LiBiSe2 in P3m1
functional: r2SCAN
calculated bandgap: 1.61 eV

BaI6Tl4 in No. 128
functional: r²SCAN+rVV10
G-modulus: 5.8 GPa
Young's modulus E: 15.4 GPa